Simulation summary

When ordered Hf2NiAs0.5P0.5 (space group P-1, no. 2) is calculated with r2SCAN+rVV10 (remark: doubtful: it includes the strain energy of another functional's geometry), the enthalpy of mixing ΔH_mix from the P21/m end members Hf2NiP and Hf2NiAs is 3.068 meV per atom.

When the V_Ga^0 defect in Ga2Mg2S5 (space group P-3m1, no. 164) (calculated in a cell of 36 atoms) is calculated with r2SCAN+D3(BJ), the average outward displacement of the defect's nearest neighbors is -0.366 Å and the largest atomic shift in the host crystal is 1.062 Å.

When ZnCaSi2N4 (space group I-4, no. 82) is calculated with M11-L, the calculated largest energy gap near the Fermi level is 3.010 eV and the calculated energy separation between the highest filled and lowest empty states is 3.010 eV.

We ran PBEsol on the V_Sr^0 defect in Fe2Sr2LiN3 (space group C2/c, no. 15) (calculated in a cell of 32 atoms) and found that its near-Fermi-level density of states (DOS, window half-width ≈ 0.4 eV) is 0.324 states/eV per atom, its spin polarisation in the vicinity of the Fermi level is 3.54 %, its total spin moment ms of the cell is 0.556 μ_B and its maximum spin magnetic moment on a single atom is 1.623 μ_B.